Computed values

Task: estimate the ωB97M-V without VV10//ωB97X-D3(BJ) result for gaseous GeH2Br2 (name: dibromogermane) (remark: not checked against measurements).
Answer: mean static electronic polarizability 11.1 Å³

Task: estimate the r2SCAN-D4/SMD//B3LYP-D4 result for the reaction of F⁻ with the Si(SiH₃)₃–Cl cluster model of halogen-etched Si that breaks the Si–Cl bond in water (2 extra explicit H2O, [etchant] = 1 M, associative pathway) (remark: this method missed its lab check; no saddle was found, so a constrained structure stands in for it; in ωB97M-V/SMD it lies below a neighboring minimum, so is no barrier from that side).
Answer: Gibbs energy of the first transition state relative to the separated reactants (Si-F forms, 25 °C) 23.6 kJ/mol

Task: estimate the r2SCAN+rVV10 result for polar orthorhombic ZrO₂ (space group 29) with a cation-site Ce fraction of 6.25% (epitaxially strained to the (001) plane of the polar phase at 0% biaxial strain, in its own lowest-energy orientation, single Zr₃₀Ce₂O₆₄ SQS) (remark: not checked against measurements).
Answer: shortest edge of the pseudocubic cell 5.088 Å, middle edge of the pseudocubic cell 5.111 Å and longest edge of the pseudocubic cell 5.289 Å

Task: estimate the RPBE//rev-vdW-DF2 result for the reaction Cu(P(CH3)3)(acac)* → Cu(P(CH3)3)* + acac* on Al-terminated θ-CuAl2(001) (acac: acetylacetonate) (remark: this method puts whole depositions too far uphill; a bond is so stretched that an adsorbate may be little more than its pieces; the surface itself rearranges).
Answer: reaction energy (each species adsorbed separately) -0.83 eV

Task: estimate the DFT-r2SCAN result for a Zn atom (bonded to 4 O at 1.90 to 2.00 Å) in amorphous In-Ga-Zn oxide (In:Ga:Zn = 1:2:1) (defect-free, quenched sample 3) (remark: such values missed their lab check; a learned potential made the glass).
Answer: quadrupole coupling C_Q of ⁶⁷Zn 17.1 MHz and field-gradient asymmetry η 0.37

Q: What does optB88-vdW//rev-vdW-DF2 give for Si₂H₆* → 2 SiH₃* on Br-precovered Mo(110) (3.6 Br/nm²) (lateral cell area: 1.12 nm²) (remark: the same calculation in rev-vdW-DF2 missed its lab check on clean surfaces' barriers; only an estimate, as no saddle converged; further bonds break past the saddle; the top lies below the separated reactants or products)?
A: The energy of the transition state relative to the gas-phase reactant is -1.90 eV.

Task: estimate the HSE06 on r2SCAN geometries result for an H atom (neighbours In at 1.97 Å (which has 5 O), In at 2.25 Å (5 O); nearest O at 2.64 and 2.79 Å) at an O vacancy holding one H (charge +1; as H on metal; the missing O was bonded to 3 In and 1 Ga; nearest metals In at 2.1 Å, In at 2.2 Å, Ga at 2.3 Å, In at 2.3 Å and Ga at 3.3 Å) in amorphous InGaZnO₄ (a-InGaZnO₄) (remark: such values missed their lab check, which had only other elements; a learned potential made the glass).
Answer: quadrupole coupling C_Q of ²H 0.027 MHz and field-gradient asymmetry η 0.48

Q: What does CCSD(T)//PBE0-D3(BJ) give for the gas-phase reaction GeH3(NMe2) → GeH2 + HNMe2 (remark: not checked against measurements)?
A: The reaction enthalpy at 298 K is 150.6 kJ/mol.